DFT results

We ran r2SCAN on HSE06 geometries on Nb at the Hf position next to N in an interstitial position in monoclinic hafnia (charge -1, spin 1/2, about C1 symmetry, nucleus: Hf with 7 O at 2.02 to 2.28 Å, 3.28 Å from the atom with the most spin) (remark: hardly checked against measurements for such a metal; this charge is never the stable one; the isotropic part lacks core polarization) and found that its isotropic hyperfine coupling constant of ¹⁷⁷Hf is 6.33 MHz and its ¹⁷⁷Hf dipolar HFC A_dip (A∥ = A_iso + 2A_dip) is 0.22 MHz.